Calculated properties

LiNbO3-type ZnGeO3 (R3c); HSE; computed band gap: 3.63 eV
intermetallic NbMnNi2 (I4/mmm, #139), magnetic ordering: 120° spiral; DFT-LDA; computed band gap: 0.00 eV
TaIr (Pmma); v2-sregTM; computed band gap: 0.00 eV
Ga4NSb3 (P3m1, #156); r²SCAN; computed band gap: 0.00 eV
UMn2Sn2 (I4/mmm); HSE (remark: not the ground state); computed band gap: 0.00 eV
Cu3SbTe4 (I-42m, #121), under biaxial strain of +1% in the (001) plane; HSE; computed band gap: 0.00 eV
ZnVAlO4 (zinc vanadium aluminum oxide) (Imma, #74), nonmagnetic calculation; r²SCAN; computed band gap: 0.00 eV
CuF3 (C2/m); PBEsol+DMFT; computed band gap: 4.66 eV